DFT results

Crystal; Space group; System; Theory; Remark; Result; measured
PdRh₃; P6̄m2; -; r²SCAN; -; mean atomic volume 14 Å3/atom; -
Mg₂GeO₄; P3̄m1; fixed Mg₂SiO₄ cell; GGA-PBEsol; -; "wavenumber of the lowest-lying optical phonon at the Brillouin zone centre (negative if imaginary) 122.6 1/cm; orientationally averaged electronic relative permittivity εr,∞ 3.193; isotropically averaged refractive index n(λ → ∞) 1.787; Δn (ne − no) 0.055"; unstrained Mg2GeO4 (spinel, Fd-3m): refractive index = 1.768 (at 589 nm)
CsK₂I₃; P3̄m1; -; r²SCAN; -; total (electronic + ionic) dielectric constant 5; -
ZnSnAsSb; R3m; -; GGA-PBEsol; without LO-TO splitting; ω_max(Γ) 226 1/cm; -
h-BN; -; -1.5% uniaxial deformation along [11̄00]; rVV10; -; "strain energy per atom 5.356 meV per atom; uniaxial tensile stress (negative in compression) -12.67 GPa"; -
O; Cmcm; under 1.5 GPa pressure; vdW-DF-cx; without LO-TO splitting; ω_max(Γ) 1530 1/cm; -
Pd₆AgAu₃Sn₂; Cm; -; GGA-PBEsol; -; ΔEf -0.3 eV atom⁻¹; -
W₂GaC; P6₃/mmc; under 3 GPa pressure; GGA-PBEsol; -; wavenumber of the lowest-lying optical phonon at the Brillouin zone centre (negative if imaginary) 61.29 1/cm; -
ZnZrIrNi; F4̄3m; fixed MgZrIrNi cell; HSE; without LO-TO splitting; ω_max(Γ) 217 1/cm; -
Ca₃SeC₃; Cmmm; -; vdW-DF-C09; -; theoretical energy gap 0.4 eV; -
Na₂AcBiSe₄; P2/m; -; r²SCAN+SOC; -; hole effective mass mh* harmonically averaged over directions 0.515 m_0; -
CaLaAgCu; F-43m; -; PET-OMAD-S (machine-learned potential); -; "polycrystalline longitudinal elastic wave velocity vl 3.569 km s⁻¹; transverse sound velocity vt of the polycrystalline aggregate 1.816 km s⁻¹; elastic Debye temperature θD 209.7 K"; -
monoclinic AlNbO₄; C2/m; (001) biaxial strain, ε = +1%; r²SCAN; -; "d_max from O to its first coordination shell 2.192 angstrom; strain perpendicular to the (001) plane -0.575 %"; -
SrCoCu₂O₄; P4/mmm; -; HSE; -; theoretical energy gap 0.0 eV; -
Ba₃SrHf₄O₁₂; Amm2; (001) biaxial strain, ε = +2.4%; GGA-PBEsol; -; "unit cell dimension a 8.448 angstrom; b-axis lattice constant 8.451 angstrom; cell length c 8.198 angstrom; volumetric mass density 7.976 g/cc; average nearest-neighbour interatomic distance 2.232 angstrom; shortest O–neighbor distance in the first coordination shell 2.053 angstrom"; -
V3Mo3Al2C4; P3m1; on the lattice of Ta3Mo3Al2C4; GGA-PBEsol; -; bulk resistivity at room temperature 86 uOhm cm; -
CdTlCl; P4/nmm; -; r²SCAN; -; "electronic DOS in a window of about ±0.4 eV centered on the Fermi energy 0.117 states/eV per atom; largest normal-mode wavenumber at the simulation cell's Brillouin-zone center 112.3 1/cm"; -
CsRbK₂ZnAs₂; R3m; -; HSE; without LO-TO splitting; ω_max(Γ) 322 1/cm; -
MnSiO3; R-3; -; PET-OMat-S (machine-learned potential); -; K0 180 GPa; MnSiO3 (clinopyroxene P21/c): bulk modulus = 102 GPa
RuRh₂Zn; I4̄m2; -; GGA-PBEsol; -; "wavenumber of the lowest-lying optical phonon at the Brillouin zone centre (negative if imaginary) 166.8 1/cm; phonon contribution to the basal-plane electrical resistivity at 300 K 12.90 uOhm cm; e-ph resistivity at 300 K (I ∥ c) 26.62 uOhm cm; electron-phonon coupling constant λ 0.361; 300 K electron mean free path 5.185 nm"; -
zinc blende Si₀.₅Ge₀.₅; -; +3.6% [001] uniaxial strain, lateral dimensions fixed; GFN1-xTB (tight binding); -; "strain energy per atom 10.20 meV per atom; uniaxial tensile stress (negative in compression) 3.832 GPa"; -
Cr2Co; Fd-3m; -0.5% biaxial strain in the (111) plane; PET-MAD-S 1.6 (machine-learned potential); -; wavenumber of the lowest-lying optical phonon at the Brillouin zone centre (negative if imaginary) 140.3 1/cm; -
Ti5Ru; Cmmm; +1% uniaxial strain along [100]; r²SCAN; -; "d_max from Ru to its first coordination shell 2.756 angstrom; average Poisson strain -0.259 %"; -
In₃BP₄; Pmm2; -; QSGW; -; theoretical smallest direct gap 1.335 eV; -